r2SCAN+U predicts that NiFe2(PO4)2 (space group P2_1/c) (remark: the magnetic order is undecided) has a maximum atomic magnetic moment μ_max of 3.45 μB, a net magnetization of 0.16 T and a magnetic energy difference ΔE = E_other − E_FM (lowest-energy other order) of -10 meV per magnetic atom.